First-principles data

compound	system	method	remark	vacuum level with the adsorbate relative to that of the adsorbate-free surface [eV]
SiO₂ (amorphous, 4.1 surface OH per nm²)	intact adsorbed N2H4, coverage 0.69 per nm²	r²SCAN on r²SCAN+rVV10 geometries	one small patch, and a learned potential made the glass; the surface is metastable, as it has a lower form	-0.13
HfO₂(-111) (monoclinic, hydroxylated, 2.3 terminal OH nm⁻² + 2.3 bridging OH nm⁻²)	adsorbed product of the step O-H* + O-HfI3* → (O)2HfI2* + HI (earlier: HfI4 binds at O-H and loses I as HI), coverage 0.76 per nm²	r²SCAN on r²SCAN+rVV10 geometries	the product may have lower forms	0.97
InGaZnO₄ (amorphous, bare surface)	intact adsorbed SiF4, coverage 0.86 per nm²	r²SCAN on r²SCAN+rVV10 geometries	one small patch, and a learned potential made the glass	0.55
Al₂O₃ (amorphous, 7.2 surface OH per nm²)	intact adsorbed CH2, coverage 0.90 per nm²	r²SCAN on r²SCAN+rVV10 geometries	one small patch, and a learned potential made the glass; the surface is metastable, as it has a lower form; at best metastable, as a reacted form is lower; a bond of the surface opens	-0.62